| Formula | Space group | System | Functional | Remark | Result |
|---|---|---|---|---|---|
| a free-standing (001) film of 6 cation layers cut from θ (C2/m) Al2O3 | - | indexed on a 11.8 × 2.9 × 5.6 Å cell, 2×1 cell, with 1 × (O added as a peroxide) on each face per 34 Å² cell | r²SCAN+rVV10 | not checked against measurements | energy change from the bare film (per O added as a peroxide, taking up O2, negative if favorable) -0.678 eV; change in ionisation energy from the bare film (from the bulk band edge, mean of both faces) -2.53 eV |
| hafnium nitride (HfN) | Fm-3m, No. 225 | vacancy-mediated In diffusion, on N's site, paired with a vacancy of N | RPBE on r²SCAN geometries | not checked against measurements | solute-vacancy binding energy (positive if they attract) 0.29 eV |
| the aqueous cleavage of the Si-Br bond of Si(SiH3)3-Br (a cluster model of silicon after a halogen's etch) by HF | - | 6 further explicit waters, etchant at 1 mol/L, associative path | ωB97M-V/SMD//B3LYP-D4 | this method missed its lab check | electronic energy of the intermediate relative to the separated reactants (adduct) -80.2 kJ/mol; electronic energy of the second transition state relative to the separated reactants (2 H transfers) -71.9 kJ/mol; electronic energy of the product complex relative to the separated reactants -89.3 kJ/mol |
| ε-TaN(10-11) surface reaction Ta(CH<sub>3</sub>)NCl<sub>2</sub>(ad) + H(ad) → TaNCl<sub>2</sub>(ad) + CH<sub>4</sub>(ad) (N termination) | - | - | harmonic transition-state theory on RPBE//rev-vdW-DF2 | - | log10 of the forward rate constant in s⁻¹ (200 °C, per site at unit coverages) -5.7; log10 of the forward rate constant in s⁻¹ (300 °C, per site at unit coverages) -2.4; log10 of the forward rate constant in s⁻¹ (400 °C, per site at unit coverages) -0.2; log10 of the backward rate constant in s⁻¹ (300 °C, per site at unit coverages) -1.1 |
| wurtzite GaN | P63mc | Fe on Ga's site next to interstitial F, net spin 4 μB at charge 0 and 5 μB at charge -1 | HSE06 + one-dimensional multiphonon theory | the same atoms are lower as another defect; from an extrapolated curve; near or past the s-wave limit, so it only shows fast capture; such values missed their lab check badly, and real capture can be far faster | direct multiphonon capture cross-section at 300 K (hole capture at charge -1) 8.4e-14 cm²; direct multiphonon capture cross-section at 150 K (hole capture at charge -1) 1.4e-13 cm²; direct multiphonon capture cross-section at 450 K (hole capture at charge -1) 6.8e-14 cm²; direct multiphonon capture coefficient at 300 K (hole capture at charge -1) 8.4e-07 cm³/s; activation energy of the capture cross-section near 300 K (hole capture at charge -1) -0.01 eV |
| pristine (110) surface of rutile SnO<sub>2</sub> | - | ordered monolayer of the thiol C11H25NS (R-SH → RS* + H*, R = 11-aminoundecyl, H* on a surface anion), 2.33 molecules per nm², 1 per cell | r²SCAN+rVV10 on rev-vdW-DF2 geometries | not checked against measurements; sensitive to the slab's thickness | reaction energy per molecule (from the uncoated surface and the gas, negative if favourable) -3.14 eV |
| tetragonal (P42/nmc) Hf0.75Zr0.25O2 with Ge on 6.25% of the cation sites | - | stress-free, one quasi-random Hf23Zr7Ge2O64 cell | HSE06 on r²SCAN+rVV10 geometries | the same calculation in r2SCAN+rVV10 missed its lab check | energy relative to the polar Pca21 phase 8.0 meV per formula unit |
| α-cristobalite SiO2(101) with 4.9 single silanols per nm² | - | surface O atom (bonded to Si, and to Y of the adsorbate; accepting an H bond from O; 0.3 Å below the adsorbate-free surface's top heavy atom) beside the adsorbed product of the step O-H* + YCp3 → O-Y(C5H5)2* + CpH, coverage 0.61 per nm² | PBEsol ΔSCF on r²SCAN+rVV10 geometries | its lab check passed, but had no case like this; the product may have lower forms | core-level O 1s binding energy (from the vacuum level of the adsorbate-free surface, calibrated to one measured line) 535.89 eV; core-level O 1s binding-energy shift (relative to the substrate's own line) -2.05 eV |